PBEsol+SOC predicts that ordered Cs0.5K0.5NaTe (space group P4mm) has an orientationally averaged effective hole mass (harmonic average) of 0.836 m_e.
r2SCAN predicts that L12 Pt3Cd (-1.6% biaxial strain in the (001) plane) has a lowest optical-branch frequency at the BZ center (negative for an imaginary mode) of 108.5 cm⁻¹.
PET-OMat-S (machine-learned potential) gives CaMg2Pt3 intermetallic (space group P4/mmm) a mean atomic volume of 17 Å³/atom.
PBEsol gives ordered Mg0.25Cd0.5Zn0.25O (space group R3m) (+5.4% shear strain between [0001] and [11-20]) (remark: doubtful: the gap is so narrow that the bands may be crossed or inverted) a calculated Eg^dir of 0.141 eV.